DFT results

Crystal, Symmetry, Case, Theory, Isomer shift δ at the Gd site referred to a source embedded in SmPd3 [mm/s], Quadrupolar coupling constant at the Gd nucleus [mm/s], Gd-site Vzz [×10²¹ V/m²], Gd-site field-gradient asymmetry parameter
RbK2Gd(AsO4)2, P-3m1, Gd-155 Moessbauer spectrometry, DFT-r2SCAN, 0.55, 0.81, 1.84, 0.00